Simulation summary

An O atom (bonded to 2 In and 1 Ga; 3.01 Å from the defect) at an O vacancy holding two H (charge 0; as two H on metals; the missing O was bonded to 3 In and 1 Zn; nearest metals In at 1.8 Å, Zn at 2.0 Å, In at 2.2 Å, In at 2.6 Å and Ga at 3.5 Å) in am-InGaZnO$_4$ was studied in HSE06 on r2SCAN geometries (remark: such values missed their lab check; a learned potential made the glass; includes a lasting rearrangement of the glass), where its ¹⁷O NMR quadrupolar coupling parameter C_Q equals 6.15 MHz.